Formula, Space group, Theory, Remark, Bulk modulus [GPa]
monoclinic CuPd5In2SnSb, Pm, MACE-MPA-0 (machine-learned potential), -, 93
BaTiRhP2, I-4m2, PET-MAD-S 1.6 (machine-learned potential), -, 74
trigonal MgCdZnSe3, P3m1, DFT (PBEsol), -, 53
rhombohedral ScBi2InO6, R3, DFT (PBEsol), -, 106
tetragonal ordered Mg0.5Zn2.5Hf2, P4/mmm, PET-MAD-S 1.6 (machine-learned potential), doubtful: it relaxed to a cell whose proportions differ from the given one's by over 8%, 98
triclinic Cs4IrS3O, P1, SevenNet-0 (machine-learned potential), not the ground state, 13
Zr3TiV6Ir2, R3m, DFT (PBEsol), -, 193
tetragonal Ta4CoSi, P4/mcc, DFT (PBEsol), -, 228
monoclinic TiTa2W4, C2/m, PET-MAD-S 1.6 (machine-learned potential), -, 180
trigonal NaLiZnTe2, P3m1, PET-MAD-S 1.6 (machine-learned potential), -, 27
monoclinic ScBi3Se6, P21/m, PET-OMAD-S (machine-learned potential), -, 38
Cd6Zn6S9TeSe2, P31m, Stillinger-Weber (force field), -, 73
hexagonal Hf3RhCo2Al3, P-62m, DFT (PBEsol), -, 164
tetragonal ordered In0.5Ga0.5Se, P4/mmm, MACE-MPA-0 (machine-learned potential), -, 49
tetragonal CoNi3, P4/mmm, PET-OMat-S (machine-learned potential), -, 197
monoclinic Sc3PTe, P21/m, DFT (PBEsol), -, 83